Computed values

[r2SCAN] Y6WO12 in R-3, -1% uniaxial strain along [0001]: theoretical band gap E_g = 3.43 eV